First-principles data

Compound & Case & Functional & Remark & Result \\
\hline
Si-Ge bond breaking by H2O in the water-solvated Si(GeH3)(OH)2-GeH3 cluster model of SiGe & associative route in pure H₂O, 4 explicit waters in addition to the reactants & LC-ωPBE-D3(BJ)/SMD//B3LYP-D4 & this method missed its lab check; the change with temperature is unreliable; ωB97M-V's barriers for Ge and SiGe are far above those from measured etch rates & base-10 logarithm of the per-bond Eyring rate (s⁻¹) in neat water at 80 °C -1.3; base-10 logarithm of the per-bond Eyring rate (s⁻¹) in neat water at 160 °C -0.5 \\
the aqueous cleavage of the Nb-N bond of NbO(OH)2-NHNbO(OH)2 (a cluster model of the oxidised surface of a nitride of Nb) by HF & 3 further explicit waters, etchant at 1 mol/L, a path on which the metal first binds the new group & ωB97M-V/C-PCM//B3LYP-D4 & this method missed its lab check; the change with temperature is unreliable; the metal has fewer neighbors than in many solids, so may react far more easily than its film; the metal may hold too few waters; ωB97M-V's barriers on metals are below measured ones; forms with a further bridge, which can be much lower, were left out & log₁₀(k_TST/s⁻¹) per bond (80 °C, [etchant] = 1 M) 9.0 \\
acid hydrolysis of the Ge–O bond in the GeO2 cluster model Ge(OH)3-OGe(OH)3 by aqueous H3O⁺ & plus 2 explicit H2O, etchant conc. 1 M, proceeding associatively & PBE0-D3(BJ)/SMD//B3LYP-D4 & this method missed its lab check; the change with temperature is unreliable; probably too high, as the hydronium must stay beside the bond & log₁₀(k_TST/s⁻¹) per bond (80 °C, [etchant] = 1 M) 4.7; log₁₀(k_TST/s⁻¹) per bond (160 °C, [etchant] = 1 M) 4.5 \\
HF-induced splitting of the Si–N bond in a water-solvated silicon nitride cluster (Si(OH)3-NHSi(NH2)3) & plus 3 explicit H2O, etchant conc. 1 M, proceeding associatively & r2SCAN-D4/SMD//B3LYP-D4 & this method missed its lab check; the change with temperature is unreliable; ωB97M-V's Si-N barriers are far below those from measured etch rates & log₁₀(k_TST/s⁻¹) per bond (80 °C, [etchant] = 1 M) 5.7 \\
Hf–O bond cleavage in Hf(OH)F2-OHf(OH)3 (a cluster model of HfO2) by OH⁻ in aqueous solution & 1 M etchant, +3 explicit H2O, hydrolytic cleavage & ωB97M-V/C-PCM//B3LYP-D4 & this method missed its lab check; the change with temperature is unreliable; the metal has fewer neighbors than in many solids, so may react far more easily than its film; the metal may hold too few waters; ωB97M-V's barriers on metals are below measured ones; forms with a further bridge, which can be much lower, were left out & log₁₀(k_TST/s⁻¹) per bond (80 °C, [etchant] = 1 M) 1.6 \\
aqueous oxidation of the Si-P bond of SiH2(OH)-PH2 (a cluster model of phosphorus-doped silicon) by H2O2 with NH3 & +3 explicit H2O, [preassociated etchant] = 1 M, stepwise oxidation & ωB97M-V/C-PCM//B3LYP-D4 & this method missed its lab check; the change with temperature is unreliable & log10 of the Eyring rate constant per bond (s⁻¹) at 80 °C and 1 M preassociated etchant 3.0 \\
aqueous cleavage of the Ti-N bond of Ti(NH2)3-NHTi(NH2)3 (a cluster model of a nitrogen-rich nitride of Ti) by HF2⁻ & 3 extra explicit H2O, [etchant] = 1 M, incoming ligand coordinates to the metal first & LC-ωPBE-D3(BJ)/SMD//B3LYP-D4 & this method missed its lab check; the change with temperature is unreliable; rough, as its top isn't a saddle; the metal has fewer neighbors than in many solids, so may react far more easily than its film; the metal may hold too few waters; ωB97M-V's barriers on metals are below measured ones; forms with a further bridge, which can be much lower, were left out & log₁₀(k_TST/s⁻¹) per bond (80 °C, [etchant] = 1 M) 5.6 \\
Ge–F bond-breaking reaction of Ge(OH)3-F with H3PO4 in water & plus 3 explicit H2O, etchant conc. 1 M, proceeding associatively & ωB97M-V/C-PCM//B3LYP-D4 & this method missed its lab check; the change with temperature is unreliable & log₁₀(k_TST/s⁻¹) per bond (80 °C, [etchant] = 1 M) 4.3 \\
reaction of neutral HF with SiF3-CH2F in water that breaks the Si-C bond (cluster model of an as-made or post-plasma low-k film) & plus 3 explicit H2O, etchant conc. 1 M, proceeding associatively & r2SCAN-D4/SMD//B3LYP-D4 & this method missed its lab check; the change with temperature is unreliable & log₁₀(k_TST/s⁻¹) per bond (80 °C, [etchant] = 1 M) -4.7 \\
the aqueous cleavage of the Si-O bond of Si(OH)3-OB(OH)2 (a cluster model of borosilicate glass) by H2PO4⁻ & 3 further explicit waters, etchant at 1 mol/L, associative path & ωB97M-V/C-PCM//B3LYP-D4 & this method missed its lab check; the change with temperature is unreliable & log₁₀(k_TST/s⁻¹) per bond (80 °C, [etchant] = 1 M) 4.6; log₁₀(k_TST/s⁻¹) per bond (160 °C, [etchant] = 1 M) 4.1 \\
aqueous cleavage of the Si-H bond of SiH-H on an edge of a ten-atom cage cut from silicon and capped with H, as on a (100) face (a cluster model of silicon) by water (helped by NH3) & plus 3 explicit H2O, etchant conc. 1 M, proceeding associatively & LC-ωPBE-D3(BJ)/SMD//B3LYP-D4 & this method missed its lab check; the change with temperature is unreliable & log₁₀(k_TST/s⁻¹) per bond (80 °C, [etchant] = 1 M) -2.2 \\
aqueous-phase reaction of NH2O⁻ with the hydrogen-terminated Si10 cage that cleaves the SiH2-Si bond at an edge site representing the (100) surface & plus 3 explicit H2O, etchant conc. 1 M, proceeding associatively & PBE0-D3(BJ)/SMD//B3LYP-D4 & this method missed its lab check; the change with temperature is unreliable & log₁₀(k_TST/s⁻¹) per bond (80 °C, [etchant] = 1 M) 2.5 \\